Simulation summary

Within GGA-PBEsol, Y₃AlSb₄ in #160 (remark: without LO-TO splitting) is found to have a highest optical phonon frequency at Γ of 295 cm-1.